r2SCAN meta-GGA predicts that an In atom (bonded to 5 O and 1 H; to 6 O without the defect; 1.97 Å from the defect) at an O vacancy holding two H (charge +2; as one H on metal and a hydroxyl; the missing O was bonded to 1 In and 2 Ga; nearest metals Ga at 2.0 Å, In at 2.0 Å, Ga at 2.5 Å, Zn at 3.5 Å and Ga at 3.5 Å) in a-InGaZnO (In:Ga:Zn = 2:3:1) (remark: such values missed their lab check, which had only other elements; a learned potential made the glass) has a ¹¹⁵In nuclear quadrupole coupling constant (C_Q) of 210 MHz and a quadrupole asymmetry parameter η of 0.48. r²SCAN+rVV10 predicts that a free-standing (100) film of 6 cation layers cut from body-centred tetragonal (P42/mnm) GaN (indexed on a 5.5 × 5.5 × 3.2 Å cell, bare) (remark: not checked against measurements) has an average bond length in cation layer 1 from the surface (averaged over both surfaces) of 1.896 Å, an average bond length in cation layer 2 from the surface (averaged over both surfaces) of 1.941 Å and an average bond length in cation layer 3 from the surface (averaged over both surfaces) of 1.944 Å. r²SCAN+rVV10 predicts that the Ruddlesden-Popper phase Ba3Ti2O7 ((001) film at +2% biaxial strain, space group Fmm2) (remark: not checked against measurements) has a strain energy relative to the unstrained cell of 67.7 meV per formula unit and an average in-plane normal stress (positive in tension) of 2.9 GPa. r²SCAN-D4/SMD//B3LYP-D4 gives the aqueous cleavage of the Si-Si bond of Si(OSiH3)3-SiH3 (a cluster model of silicon under its native oxide) by F⁻ (3 further explicit waters, etchant at 1 mol/L, associative path) (remark: this method missed its lab check; in ωB97M-V/SMD it lies below a neighboring minimum, so is no barrier from that side) a free energy of the Si–F bond-forming transition state TS1 relative to the isolated reactants at 25 °C of 37.0 kJ/mol. DFT (PBEsol) gives ZrB12 (zirconium dodecaboride) (Fm-3m) (r2SCAN structure) a ballistic conductance per unit area across the (001) plane of 0.505 ×10¹⁵ S/m², a ballistic conductance per unit area across the (110) plane of 0.580 ×10¹⁵ S/m² and a ballistic conductance per unit area across the (111) plane of 0.601 ×10¹⁵ S/m². HSE06 on r²SCAN geometries gives the I2 stacking fault on (0001) in ZnO (P63mc) (under 2% compressive biaxial strain in the plane) an electron potential-energy step across the fault, towards the cation face of -0.114 eV. r2SCAN meta-GGA gives interstitial Mg in amorphous GeO2 (Fermi level at mid-gap) (remark: not checked against measurements; a learned potential made the glass) an energetically favoured charge state of 2 e. transition-state theory on r²SCAN+rVV10 gives the reaction O-H* + RuCpEt(CO)2 → O-Ru(C5H5)(CO)2* + C2H6 (RuCpEt(CO)2 = dicarbonyl(cyclopentadienyl)(ethyl)ruthenium) at a full inhibitor layer of (dimethylamino)trimethylsilane (bound by SiMe3(NMe2) + H* → SiC3H9* + C2H7N; 0.7 per nm²) on methylated amorphous SiO2 with 2.8 Si-CH3/nm² and 1.4 OH/nm² (model of SiOCH) (1.45 nm² cell, gas at 10 Pa) (remark: not checked against measurements; a higher saddle may lie on the way; an unconfirmed saddle; one patch of a glass that a learned potential made; the slab may have a lower form; with estimated vibrations) a log10 of the forward prefactor in s⁻¹ at 250 °C, with the adsorbed state as the initial state of 12.7 and a common logarithm of the forward reaction rate coefficient (per second, from the adsorbed state) at 250 °C of -13.7.